Simulation summary

Crystal; Symmetry; Theory; Resistivity times mean free path along worst axis [×10⁻¹⁶ Ω m²]; Spin polarisation of current [%]
YNi3Si2; C2/m; r²SCAN; 26.5; 6